free-standing ZrO<sub>2</sub> slab (parent phase: non-polar orthorhombic Pbcn, orientation: (111), cation layers: 5), indexed on a 5.0 × 5.6 × 5.2 Å cell, with 2 H2O taken up on each face per 48 Å² cell by one-shot HSE06 on r²SCAN+rVV10 orbitals and geometries (remark: the same calculation in r2SCAN+rVV10 missed its lab check; the Pbcn crystal isn't quite a minimum; it may have no barrier to the lower form; only metastable) → γ<sub>surf</sub> (mean of both faces, relative to the crystal and free H2O at 0 K) 0.22 J/m^2, E<sub>ads</sub> per H<sub>2</sub>O on the clean slab (negative if exothermic) -1.504 eV
amorphous indium gallium zinc oxide (In:Ga:Zn = 2:2:1 in atomic ratio) with interstitial hydrogen, mean over sites by HSE06 (remark: a learned potential made the glass; not checked against measurements; some of its traps are shallow in r2SCAN, and may ionise in a larger cell) → energy of a hydroxyl with two nearby trapped electrons relative to the hydride in charge state -1 -0.56 eV
silicon carbide (SiC) (P6<sub>3</sub>mc, no. 186), single Shockley stacking fault (4,2) on (0001), 6H polytype, Zhdanov numbers counted towards the Si face, under 2% tensile biaxial strain in the plane, repeated every 45 Å by HSE06 on r²SCAN geometries (remark: not checked against measurements) → calculated bandgap of the fault-free crystal 2.824 eV
rupture of the Si–Cl bond in SiH<sub>3</sub>-Cl on reaction with F⁻ in aqueous medium, 3 further explicit waters, etchant at 1 mol/L, associative path by ωB97M-V/C-PCM//B3LYP-D4 (remark: this method missed its lab check; rough, as its top isn't a saddle) → Gibbs energy of activation at 25 °C taken as the largest increase from the reactants or any preceding minimum 32.3 kJ mol⁻¹, log10 of the Eyring rate constant per bond (s⁻¹) at 25 °C and 1 M etchant 7.1
HfCl<sub>4</sub> adsorbed on germanium (100)-(2×1) with one SH and one H on every dimer, the SH groups lined up on the same side of the row, coverage 0.78 per nm², intact by ωB97M-V//r²SCAN+rVV10 (remark: not checked against measurements) → binding energy to the surface (negative if bound) -1.03 eV
gaseous (SiMeCl2)2, name: 1,1,2,2-tetrachloro-1,2-dimethyldisilane by PBE0-D3(BJ)//ωB97X-D3(BJ) (remark: not checked against measurements) → anion vertical detachment energy 2.08 eV
amorphous indium gallium oxide (In:Ga = 2:1 in atomic ratio) with interstitial hydrogen, 180-atom sample no. 1 by HISS (remark: a learned potential made the glass; not checked against measurements) → conduction band minimum minus the (+1/-1) transition level from the lowest formation energy over sites in each charge state (only the hydride included for -1) -0.82 eV, energy separation E<sub>C</sub> − E<sub>T</sub> for the +1/-1 transition between the lowest-energy sites of the two charge states -0.44 eV
an isolated pair of neutral Hf and Bi atoms, lowest electronic state found, relative to the separate atoms by scalar-relativistic r²SCAN (remark: not checked against measurements; lacks spin-orbit coupling, which matters here) → potential energy of interaction with the atoms 2 Å apart 3.586 eV, potential energy of interaction with the atoms 2.2 Å apart -0.388 eV, potential energy of interaction with the atoms 2.4 Å apart -1.932 eV
zinc-blende GaP (F-43m), W on Ga's site by r²SCAN → nearest-neighbour W–P distance, charge state +1 2.37 angstrom, displacement of W from the lattice site in charge state +1 0.05 angstrom, nearest-neighbour W–P distance, charge state 0 2.35 angstrom, displacement of W from the lattice site in charge state 0 0.02 angstrom, nearest-neighbour W–P distance, charge state -1 2.32 angstrom, displacement of W from the lattice site in charge state -1 0.01 angstrom
OsAl (Pm-3m, no. 221), B trapped at a vacancy of Os, B next to 7 Os and 1 Al, one Al atom moved from its own site to a site of Os by PBEsol on rescaled r²SCAN geometries (remark: not checked against measurements) → binding energy of interstitial boron to the vacancy excluding ZPE (positive for attraction) 0.80 eV, energy released when the vacancy captures an interstitial B atom (positive if exothermic, with r²SCAN zero-point correction) 0.88 eV
zero-bias junction of FE ZrO<sub>2</sub>(111) (Pca2_1) with N-terminated MoN(0001) on both sides, 6 cation planes thick, NiAs-type MoN strained to fit the film, abrupt single-domain model, polarization counted from cubic fluorite by RPBE on r²SCAN+rVV10 geometries (remark: the same calculation in HSE06 missed its lab check; an electrode reconstructed; the film became distorted at an interface) → electron Schottky barrier height with polarization pointing away from the interface 2.57 eV, n-type Schottky barrier with polarisation pointing towards the interface 2.31 eV, hole SBH at the interface on the tail side of the polarization vector 1.38 eV, p-type SBH (polarization into the interface) 1.64 eV
bare Ir(111), F atom (bonded to N; one of 3 alike) of intact adsorbed NF3, coverage 0.98 per nm² by RPBE ΔSCF on r²SCAN+rVV10 geometries (remark: not checked against measurements; at best metastable, as a reacted form is lower) → F 1s CLS vs. N-bonded F in gas-phase NF<sub>3</sub> (WF of the adsorbate-free surface added) -3.64 eV
H-terminated Si(100)-(2×1) (one H per dimer atom) vs. a-SiO<sub>2</sub> (4.1 OH/nm²), initial uptake of MoO2Br2 with no inhibitor, precursor at 10 Pa by transition-state theory on HSE06-D3(BJ)//r²SCAN+rVV10 (no better than guessing on published processes) (remark: r2SCAN+rVV10 missed its lab check on sticking probabilities; first steps on ideal surfaces, not a film's selectivity; one patch of a glass that a learned potential made; the limits are for a further step that takes 1 s or no time; the slab has a lower form; this approach missed its lab check on selectivity) → lower bound on log10 of the uptake rate on hydrogen-terminated silicon relative to SiO<sub>2</sub> at 250 °C -5.6, lower bound on log10 of the uptake rate on hydrogen-terminated silicon relative to SiO<sub>2</sub> at 400 °C -4.3, lower bound on log10 of the uptake rate on hydrogen-terminated silicon relative to SiO<sub>2</sub> at 550 °C -3.7, upper limit at 250 °C of log10(uptake rate on H-terminated Si / uptake rate on SiO<sub>2</sub>) -2.4, upper limit at 400 °C of log10(uptake rate on H-terminated Si / uptake rate on SiO<sub>2</sub>) -1.7, upper limit at 550 °C of log10(uptake rate on H-terminated Si / uptake rate on SiO<sub>2</sub>) -1.3
WF4 adsorbed on W(110) by rev-vdW-DF2 → ΔZPE of adsorption 0.01 eV, q<sub>ads</sub> (Bader) -1.05 e, adsorption-induced work function change at a coverage of one adsorbate per 1.14 nm² 0.10 eV, harmonic ν<sub>max</sub> of the adsorbate 632 cm^-1
antiparallel bilayer of SnSe2 with its upper layer shifted 5/12 of the cell's long diagonal from AbC CbA stacking, at +4% biaxial strain, sites lettered from the bottom, anions in capitals, AbC AcB is at 1/3 by r²SCAN+rVV10 (remark: not checked against measurements) → stacking energy ΔE<sub>stack</sub> relative to the AbC AcB registry 15.63 meV per unit cell, vertical separation between the closest atomic planes of neighboring layers 3.052 angstrom, out-of-plane potential difference (top minus bottom, in vacuum) 22.8 mV
bare Mo(110) versus bare amorphous HfO2, initial uptake of MoO2Cl2 after the inhibitor (dimethylamino)trimethylsilane (100 Pa; a layer with a one-molecule gap in each cell wherever it stays, which leaves bare HfO2 with none), precursor at 10 Pa by transition-state theory on optB88-vdW//r²SCAN+rVV10 (no better than guessing on published processes) (remark: r2SCAN+rVV10 missed its lab check on sticking probabilities; first steps on ideal surfaces, not a film's selectivity; one patch of a glass that a learned potential made; the limits are for a further step that takes 1 s or no time; this approach missed its lab check on selectivity; uptake on Mo(110) may be too high; uptake on bare HfO2 may be too high) → lower limit of log10 of the uptake rate on Mo(110) over that on bare HfO2 (550 °C) 0.0, upper limit of log10 of the uptake rate on Mo(110) over that on bare HfO2 (550 °C) 2.2
the reaction Ru(C2H5)Cp(CO)2* → Ru(C2H4)Cp(CO)2* + H* on Ru(0001) precovered with 3.1 C2H5 per nm², 1.59 nm² cell by RPBE//rev-vdW-DF2 (remark: the barrier may be too high, as the path starts above the reactants' lowest state; the reactant is unbound in this method, so this means little) → activation energy from the adsorbed reactant 1.40 eV
yttrium–iodine neutral-atom pair in isolation, lowest electronic state found, head-on collision, by centre-of-mass energy by scalar-relativistic Hartree-Fock (remark: not checked against measurements) → distance of closest approach at 1 eV 2.190 angstrom, distance of closest approach at 3 eV 2.094 angstrom, distance of closest approach at 10 eV 1.893 angstrom, distance of closest approach at 30 eV 1.625 angstrom, distance of closest approach at 100 eV 1.274 angstrom, distance of closest approach at 300 eV 0.971 angstrom
the gas-phase dissociative ionization e⁻ + TaCl5(PH3) → TaCl4(PH3)⁺ + Cl + 2 e⁻ by r²SCAN-D4//ωB97X-D3(BJ) (remark: not checked against measurements) → E<sub>th</sub> (thermochemical, 0 K) 10.46 eV
bare Mo(110), reaction MoOCl4 → MoCl4* + O* at a full inhibitor layer of 3-hexyne (bound by hexyne → C6H9* + ½ H2; 3.3 per nm²), 1.54 nm² cell, gas at 10 Pa by transition-state theory on r²SCAN+rVV10 (remark: not checked against measurements; from a constrained structure, not a true saddle; the adsorbed precursor is ionized, so this holds only at about one per cell; the product can fall back, so it assumes a further step that takes 1 s; with estimated vibrations) → log10 of the net rate per site in s⁻¹ at 250 °C, for this reaction in the absence of competing ones 4.2, log10 of the net rate per site in s⁻¹ at 400 °C, for this reaction in the absence of competing ones 3.9, log10 of the net rate per site in s⁻¹ at 550 °C, for this reaction in the absence of competing ones 2.0
the gas-phase dissociation MoFCl3 → MoFCl2 + Cl by B2GP-PLYP-D3(BJ)//ωB97X-D3(BJ) (remark: not checked against measurements) → bond dissociation energy D_0 3.43 eV
the gas-phase dissociative ionization e⁻ + MoCl3(PMe3) → MoCl2(PMe3)⁺ + Cl + 2 e⁻ by r²SCAN-D4//ωB97X-D3(BJ) (remark: not checked against measurements; a ground state's spin is unsure) → E<sub>th</sub> (thermochemical, 0 K) 10.42 eV
Ru_W in a-Ta<sub>40</sub>W<sub>35</sub>Si<sub>25</sub>, mean over sites by r²SCAN (remark: a learned potential made the glass) → QTAIM charge of Ru -1.08 e, volume assigned to ruthenium by Bader partitioning of the charge density 17.9 Å3, atomic magnetic moment of Ru 0.0 μB, nearest-neighbour distance from Ru 2.40 angstrom
gas-phase dissociation Sn(tBu)(NMe2)2⁺ → Sn(tBu)(NMe2) + NMe2⁺ by ωB97M-V//ωB97X-D3(BJ) (remark: not checked against measurements; a ground state's spin is unsure; the ion is taken intact, though it has a lower isomer) → E<sub>diss</sub> at 0 K 4.07 eV
wurtzite gallium nitride, Al<sub>Ga</sub>-Vac<sub>Ga</sub>, charge 0, spin 3/2, about Cs symmetry, nucleus: Ga with 4 N at 1.91 to 1.96 Å, 3.83 Å from the atom with the most spin, mean of 2 alike by HSE06 (remark: the sign means little, as η is near 1) → ⁶⁹Ga nuclear quadrupole coupling eQV_zz/h 7.91 MHz, quadrupole asymmetry parameter 0.90
HfO<sub>2</sub> (polar orthorhombic, No. 29) doped with Lu and Nb on 6.25% and 6.25% of the cation sites respectively, stress-free, one quasi-random Hf28Lu2Nb2O64 cell by r²SCAN (remark: not checked against measurements) → Hill-averaged bulk modulus 213 GPa, shear modulus (Voigt–Reuss–Hill average) 114 GPa
amorphous InGaZnO4 of low density (5.24 g/cm³), O atom (neighbours Ga at 1.84 Å (which has 4 O), Ga at 1.85 Å (4 O), In at 2.16 Å (5 O); 2.94 Å from the defect) at an O vacancy (charge 0; the missing O was bonded to 2 Ga and 1 Zn; nearest metals Zn at 1.4 Å, Ga at 1.7 Å, Ga at 2.8 Å, Ga at 3.6 Å and In at 3.7 Å) by r²SCAN (remark: not checked against measurements; a learned potential made the glass; with the core hole its sign may differ) → initial-state contribution to the O 1s binding energy shift from the average over O atoms in the defect-free film 0.62 eV, O 1s BE shift (initial state only, same atom, defective minus pristine) 0.33 eV
dissociation of adsorbed C<sub>2</sub>H<sub>2</sub> into 2 adsorbed CH on Ni(111) by harmonic transition-state theory on r²SCAN+rVV10//rev-vdW-DF2 (remark: the same calculation in rev-vdW-DF2 missed its lab check on barriers) → log10 of the forward rate constant in s⁻¹ at 200 °C 0.8, log10 of the forward rate constant in s⁻¹ at 300 °C 2.9, log10 of the forward rate constant in s⁻¹ at 400 °C 4.4, log10(k<sub>rev</sub>/s⁻¹) at 300 °C, per site at unit coverages 7.2, log10 of the reaction probability per incident gas molecule at 300 °C 0.0
amorphous ternary oxide containing gallium and zinc in a mole ratio of 1 to 5, O atom (bonded to 4 Zn; 3.03 Å from the defect) at an O vacancy (charge 0; the missing O was bonded to 4 Zn; nearest metals Zn at 1.4 Å, Zn at 1.9 Å, Zn at 1.9 Å, Ga at 3.3 Å and Zn at 3.5 Å) by r²SCAN (remark: not checked against measurements; a learned potential made the glass; with the core hole its sign may differ) → initial-state contribution to the O 1s binding energy shift from the average over O atoms in the defect-free film -0.05 eV, O 1s BE shift (initial state only, same atom, defective minus pristine) -0.11 eV
the reaction Ru(C2H5)Cl(CO)3* → Ru(C2H4)Cl(CO)3* + H* on Al-terminated RuAl(100) by r²SCAN+rVV10//rev-vdW-DF2 (remark: the same calculation in rev-vdW-DF2 missed its lab check) → activation energy from the adsorbed reactant 1.58 eV
the gas-phase dissociative ionization e⁻ + ZnMe(NSi2H6) → Zn(NSi2H6) + CH3⁺ + 2 e⁻ by CCSD(T)//ωB97X-D3(BJ) (remark: not checked against measurements) → E<sub>th</sub> (thermochemical, 0 K) 13.14 eV
reaction SnCl<sub>2</sub>Br(g) + e⁻ → SnCl<sub>2</sub>⁺(g) + Br⁻(g) + e⁻ by CCSD(T)//ωB97X-D3(BJ) (remark: not checked against measurements) → E<sub>th</sub> (thermochemical, 0 K) 8.00 eV